Calculated properties

* isolated slab with 4 metal-atom layers built from bulk P21/c Hf$_{0.5}$Zr$_{0.5}$O$_{2}$ in the (110) orientation, Hf and Zr ordered on alternating planes, unpassivated: r2SCAN on r2SCAN+rVV10 geometries (remark: not checked against measurements) specific surface energy (mean of both faces) 1.51 J/m^2, total energy relative to the bulk m-phase (P21/c) 897.8 meV per cation, ΔE$_{bulk}$ of the parent phase relative to the m-phase (P21/c) 0.3 meV per cation, size of the vacuum-level shift from one face to the other 0.02 eV